Computed values

Ga6AlSb7 (Imm2, #44), P = 6 GPa by LAK -> m_h* (harmonic average over directions) 0.120 m₀
LuTlPI (R3m, #160), (0001) plane strained biaxially by -2.4% by PBE+D3(BJ) -> out-of-plane strain normal to (0001) 1.741 %
Ba2TiTaO6 (P4/mmm), +1.12% shear strain between [100] and [001] by SevenNet-0 (machine-learned potential) (remark: without LO-TO splitting) -> ω_max(Γ) 473 cm⁻¹
sodium ferrite (R-3m, #166), ε_[0001] = +1.6%, uniaxial by LDA -> unit cell dimension a 2.845 angstrom, c 15.46 angstrom, ρ_calc 5.094 g/cm³, average nearest-neighbour interatomic distance 2.009 angstrom, minimum first-shell coordination distance d_min of Fe 1.916 angstrom, longest Fe bond length in the first coordination shell 1.916 angstrom [observed: unstrained NaFeO2 (F5_1 type, R-3m): a = 3.03, c = 15.96 Å; unstrained NaFeO2 (phase not stated): density = 4.05 g/cm³]
Lu2GaAlO6 (R3) by GGA-PBE -> lowest q = 0 optical phonon frequency ν_opt (minus sign if imaginary) 121.5 cm⁻¹
MoPt5 (Cm), +3% biaxial strain in the (001) plane, other dimensions held by LDA -> average nearest-neighbour interatomic distance 2.719 angstrom, minimum first-shell coordination distance d_min of Mo 2.697 angstrom, longest Mo bond length in the first coordination shell 2.964 angstrom
ZnSiN2 (R3m) by GGA-PBE -> electron band mass 0.23 m₀
HfZr6VN8 (P2/m) by PET-OMat-S (machine-learned potential) -> V/N 11.7 Å3/atom